Q: What does DFT-r2SCAN give for H bound to the Si vacancy in pentatitanium trisilicide (Ti5Si3) (P63/mcm) (H in 3-fold Ti coordination)?
A: The partial charge on hydrogen from Bader analysis is -0.78 e and the Bader atomic volume of hydrogen is 7.7 Å³.

Task: estimate the DFT-r2SCAN result for an O vacancy capturing one H in amorphous In-Si-O (In:Si = 5:1) (charge state 0, H–Si bond 1.51 Å, H–In bonds 2.24 and 2.28 Å, shortest H–O distance 2.44 Å) (remark: a learned potential made the glass).
Answer: net atomic charge of H from Bader analysis -0.73 e

Q: What does DFT-r2SCAN give for an O vacancy filled by one H in amorphous In-Al-Zn oxide, In:Al:Zn atomic ratio 3:1:2 (q = 0, d(H–In) = 1.80 Å, 2.17 Å, d_min(H···O) = 2.63 Å) (remark: a learned potential made the glass)?
A: The net atomic charge of H from Bader analysis is -0.44 e.

Q: What does DFT-r2SCAN give for brittle cleavage on a (111) plane containing an interstitial hydrogen layer in iridium (Ir) (Fm-3m) (H in the uncleaved crystal, H areal density 15.63 nm⁻², i.e. 1 per 2D primitive cell, uncharged cell, interlayer spacing 2.22 Å at the cut)?
A: The partial charge on hydrogen from Bader analysis is -0.03 e and the closest H-Ir contact is 1.772 angstrom.